Computed values

TPSS run on TiSiS2 [Pmm2], +1.5% uniaxial strain along [100] (remark: doubtful: it includes the strain energy of another functional's geometry) finished: energy relative to the unstrained cell = -0.793 meV/atom
EAM (force field) run on TaW₂ [No. 69], (001) biaxial strain, ε = +0.75% finished: energy relative to the unstrained cell = 2.626 meV/atom, mean in-plane stress, positive in tension = 3.360 GPa
PET-OMAD-S+D3(BJ) (machine-learned potential) run on wurtzite InSb [P63mc], +3.6% biaxial strain in the (11-20) plane, other dimensions held finished: energy relative to the unstrained cell = 26.23 meV/atom, mean in-plane stress, positive in tension = 3.273 GPa
PET-OMat-S (machine-learned potential) run on Tl₅Te₃ [No. 140], (100) biaxial strain, ε = +1% finished: energy relative to the unstrained cell = 0.903 meV/atom, mean in-plane stress, positive in tension = 0.409 GPa
rev-vdW-DF2 run on lead monoxide, 2D sheet, uniaxial ε = +1% along the shortest lattice translation finished: energy relative to the unstrained cell = 0.548 meV/atom, uniaxial stress, positive in tension = 0.504 N/m
PET-OMAD-S (machine-learned potential) run on Hf₃Nb₅C₂N₆ [No. 38], (001) biaxial strain, ε = -1% finished: energy relative to the unstrained cell = 3.590 meV/atom, mean in-plane stress, positive in tension = -5.362 GPa
PBEsol+D3(BJ) run on KCd₄P₃ [No. 166], (0001) biaxial strain, ε = -3% finished: energy relative to the unstrained cell = 17.75 meV/atom, mean in-plane stress, positive in tension = -4.459 GPa
PET-MAD-S 1.6 (machine-learned potential) run on Nb₂WMo₂ [No. 12], ε_[010] = -1.2%, uniaxial finished: energy relative to the unstrained cell = 1.408 meV/atom, uniaxial stress, positive in tension = -2.240 GPa
GFN1-xTB (tight binding) run on ZrTi3O8 [C2/m], -1% biaxial strain in the (001) plane finished: energy relative to the unstrained cell = 1.447 meV/atom, mean in-plane stress, positive in tension = -2.362 GPa
DFT (LDA) run on HfSnGe₂O₈ [No. 35], (001) biaxial strain, ε = +2.25% finished: energy relative to the unstrained cell = 11.72 meV/atom, mean in-plane stress, positive in tension = 7.822 GPa
MACE-MPA-0 (machine-learned potential) run on AgCuAl [Imm2], +3% uniaxial strain along [001], other dimensions held finished: energy relative to the unstrained cell = 4.830 meV/atom, uniaxial stress, positive in tension = 3.335 GPa
optB88-vdW run on disodium oxide [No. 225], applied [001]–[110] shear of +3% finished: energy relative to the unstrained cell = 1.530 meV/atom, shear stress = 1.018 GPa